Calculated properties

According to r2SCAN, a (001)-oriented slab of cerous sulfide (Ce2S3) (roughly 8 Å in thickness, outermost S sites occupied by Se) has a VBM depth below vacuum of 3.94 eV.
At the r2SCAN level, the (010) surface of YCuSTe (P21/c) (7.4 Å film) shows a conduction band minimum below the vacuum level of 4.13 eV.
At the HSEsol level, a Sb-for-Se substitution (site 4 of 8) in WTiMo2Se8 (Cm, monoclinic) (1 of 16 replaced) shows a DOS within ~0.4 eV of E_F of 0.202 states/eV per atom.
According to PET-OMat-S (machine-learned potential), Nb2CuC MAX phase has an E_f of -0.24 eV/atom.
At the PBEsol level, a (100)-oriented slab of Ti6RuFe (~11 Å slab cut parallel to {110} of the tetragonal parent structure, with Co occupying the outermost Fe sites) shows a theoretical E_gap of 0.00 eV.
According to HSE12s, a Ge-for-Sb substitution in La3SbO3 (P-1, triclinic) (1 of 4 replaced) has a theoretical highest occupied to lowest unoccupied eigenvalue gap of 0.000 eV.
At the MACE-MPA-0 (machine-learned potential) level, a P-for-O substitution (site 3 of 4) in Ba2ZnO3 (C2/c, monoclinic) (1 of 12 replaced) shows a ΔE_sub of 4.29 eV.
According to PET-OMat-S (machine-learned potential), the (11-20) PdNi2InSb surface (P3m1, trigonal) (8.4 Å thick film) has a surface formation energy of 0.96 J/m².
At the r2SCAN+rVV10 level, a Ni-for-Al substitution (5-fold site) in La2Ag2Al3 (C2/m, monoclinic) (1 of 12 replaced) shows a ΔE_sub of 0.49 eV.
At the r2SCAN level, Pb substituting for In in Ba2In2O5 (C2/m) (1 in 8) shows a ΔE_sub of 2.19 eV.
According to PET-OMat-S (machine-learned potential), a neutral vacant Se site in plutonium selenide (PuSe) (Pm-3m, cubic) (supercell of 32 atoms, under selenium-rich conditions) has a defect formation energy of 3.59 eV.
At the SevenNet-0 (machine-learned potential) level, the (001) YAuSi surface (Pnma, orthorhombic) (15.4 Å thick film) shows a surface formation energy of 1.19 J/m².
At the r2SCAN level, the (110) CrNi5Zn4 surface (P4/mmm, tetragonal) (3.6 Å thick film) shows a surface formation energy of 2.01 J/m².
At the HSEsol level, a (100)-oriented slab of Ca4GeS5 (thickness t ≈ 9 Å (ordered-cell indices), Zn substitution at the outermost Ca sites) shows a theoretical E_gap of 2.87 eV.
According to HSE06, LaNiPt3Ga6 (P-6m2, hexagonal) has a DOS within ~0.4 eV of E_F of 0.295 states/eV per atom.
According to PBEsol, rock-salt strontium monosulfide (Fm-3m, cubic) has an average ε_∞ of 4.848, a directionally averaged long-wavelength refractive index of 2.202 and a Δn (n_e − n_o) of 0.000. Experiment gives it an electronic permittivity of 4.36 (rock-salt) and a refractive index of 2.11 (at 590 nm).
At the r2SCAN level, the (10-11) Ba4Zn2In surface (R-3m, rhombohedral) (4.9 Å thick film) shows an average nearest-neighbor distance of 3.294 Å, a separation of the film's two opposite outermost atomic planes of 4.058 Å and a minimum atomic pair distance r_min of 3.247 Å.
At the r2SCAN level, a Te-for-Cu substitution in chalcopyrite CuBS2 (1 of 8 replaced) shows a lattice parameter along the a axis of 5.137 Å, a c lattice constant of 8.934 Å and a per-atom volume change ΔV/V_0 of 4.760 %.
According to LDA, Ca2BiF (P21/c) (remark: doubtful: it includes the strain energy of another functional's geometry) has an E_f of -2.15 eV/atom.
According to PBEsol, a (110)-oriented slab of TaNi2Al (roughly 13 Å in thickness, outermost Ni sites occupied by Pt) has a DOS within ~0.2 eV of E_F of 0.554 states/eV per atom.
According to PBEsol, the (100) Pd8SbSe2 surface (C2/m, monoclinic) (7.0 Å thick film) has a work function Φ of 4.74 eV.
At the r2SCAN+D4+SOC level, the (0001) Au7Ag2 surface (P-31m, trigonal) (14.2 Å thick film) (remark: doubtful: it includes the strain energy of another functional's geometry) shows a surface formation energy of 1.08 J/m².
According to EV93, a neutral Cu vacancy in RuPt2CuAl2 (P-4m2) (24-atom cell) has a DOS within ~0.4 eV of E_F of 0.727 states/eV per atom.
At the HSE06 level, the (100) SrCa2Pd2 surface (P4/mbm, tetragonal) (11.8 Å thick film) shows a work function Φ of 2.95 eV.
At the PBEsol level, a neutral Al-on-Zn antisite in Cu3ZnAl2 (Imma) (24-atom cell) shows a DOS within ~0.4 eV of E_F of 0.211 states/eV per atom.
According to PET-OMat-S (machine-learned potential), K3In2Br5 (I4/mmm, tetragonal) has an E_f of -1.44 eV/atom.
At the r2SCAN level, the (100) surface of Sr2As (I4/mmm) (7.1 Å film) shows a surface formation energy of 0.53 J/m².
According to r2SCAN, the (100) surface plane of cadmium(II) telluride (CdTe) (P4_2/mnm, tetragonal) (11.9 Å thick film) has a surface formation energy of 0.17 J/m².
At the MACE-MPA-0 (machine-learned potential) level, the (001) NbRhNi2 surface (Pmmn, orthorhombic) (9.2 Å thick film) shows a surface formation energy of 2.49 J/m².
According to r2SCAN, a Co-for-Ru substitution in Ba3Ru2NiO9 (P-3m1, trigonal) (1 of 4 replaced) (remark: not the ground state) has a ΔE_sub of 1.89 eV.
At the vdW-DF level, Bi substituting for Ge in wurtzite-stannite Cu2HgGeS4 (Pmn21) (1 in 4) (remark: doubtful: it includes the strain energy of another functional's geometry) shows a ΔE_sub of 1.04 eV.
At the MACE-MPA-0 (machine-learned potential) level, a neutral Ti-on-Fe antisite (site 2 of 3) in Ti4Fe3Pd (P4/mmm) (32-atom cell, from the pure elements) shows a defect formation energy of 1.20 eV.